With HSE06, we obtain for HfCuPO (P4/nmm) a volume of 13.0 Å³ per atom. With r²SCAN+U, we obtain for MgCrO2 (P2/c) a volume of 10.2 Å³ per atom. Calculations on Ba₃Nb₄O₁₂ (P4/mmm) with r²SCAN yield a density of 6.08 g/cm³, an energy above competing phases of 25 meV/atom, a cohesive energy of 6.57 eV/atom and a states at Fermi level of 0.20 per eV per atom. With PBE, we obtain for TiTa₂Ir₅ (P4/mmm) a theoretical band gap of 0.00 eV. Calculations on Ag₂PdCl₆ (Fm3̄m) with r²SCAN+rVV10 yield a theoretical band gap of 0.85 eV. Calculations on GdAu₂ (Fddd) with r²SCAN yield a volume of 21.9 Å³ per atom. Calculations on BaCaSn (P6̄2m) with r²SCAN yield a volume of 38.3 Å³ per atom. Calculations on Ca₅P₃H (P6₃/mcm) with r²SCAN yield a density of 2.53 g/cm³, an energy above competing phases of -56 meV/atom and a cohesive energy of 3.81 eV/atom.